{"formula": "Ca2IrPdZn", "sg": "Imm2, orthorhombic", "case": "(100) surface, film 4.2 angstroms in thickness", "xc": "optB88-vdW", "work function Φ [eV]": 2.66}
{"formula": "RhAuCu2", "sg": "P4/mmm", "xc": "PET-OMAD-S (machine-learned potential)", "elastic stiffness coefficient c44 [GPa]": 82.33, "Hill-averaged Poisson ratio": 0.345, "aggregate compressional wave velocity VP [km/s]": 4.404, "polycrystalline transverse sound velocity [km/s]": 2.142, "Debye temperature ΘD from the average sound velocity [K]": 302.1}
{"formula": "Ba2Pt3AuGa4", "sg": "P-4m2, tetragonal", "case": "neutral platinum vacancy (5-fold site), 30-site supercell, all Δμ = 0 relative to the elemental phases", "xc": "DFT (PBEsol)", "formation enthalpy [eV]": 1.97}
{"formula": "Ca2IrNiO6", "sg": "C2/m, monoclinic", "case": "substitutional ruthenium on the iridium site, sublattice concentration 1/4", "xc": "DFT (r2SCAN)", "calculated electronic gap between occupied and empty levels [eV]": 0.000}
{"formula": "MoCoGa", "sg": "I4mm, tetragonal", "case": "(110) surface, film 13.7 angstroms in thickness", "xc": "hybrid DFT (HSE06)", "remark": "doubtful", "work function Φ [eV]": 4.40}
{"formula": "full-Heusler HfNi2Sn", "sg": "Fm-3m, cubic", "case": "(110) surface, film 11.0 angstroms in thickness", "xc": "DFT (r2SCAN)", "work function Φ [eV]": 4.24}
{"formula": "Rb2Bi2O5", "sg": "P1, triclinic", "xc": "evGW0@r2SCAN", "remark": "doubtful: the cells may differ in a second way, such as a distortion that only some of them made, so their differences needn't come from the stated change", "calculated band gap [eV]": 4.00}
{"formula": "Ti2TaAl9", "sg": "C2/m, monoclinic", "xc": "BEEF-vdW", "DOS within ~0.4 eV of EF [states/eV per atom]": 0.356}
{"formula": "Ti4C3O", "sg": "Cmmm, orthorhombic", "case": "neutral titanium vacancy (next to 4 C and 2 O), simulation box of 32 atoms", "xc": "DFT (PBEsol)", "DOS within ~0.4 eV of EF [states/eV per atom]": 0.266}
{"formula": "Ru2B3", "sg": "P63/mmc", "case": "Zr substituting for Ru, 1 in 16", "xc": "optB86b-vdW", "DOS within ~0.4 eV of EF [states/eV per atom]": 0.241}
{"formula": "MgBe2Te3", "sg": "Cc, monoclinic", "case": "(010) surface, film 6.3 angstroms in thickness", "xc": "hybrid DFT (HSE06)", "surface formation energy [J m⁻²]": 0.40}
{"formula": "cadmoselite (CdSe)", "case": "substitutional niobium on the cadmium site, with 5.56% niobium", "xc": "hybrid DFT (HSE06)", "cell spin magnetic moment [Bohr magnetons]": 3, "largest local spin magnetic moment μ_spin [Bohr magnetons]": 1.489}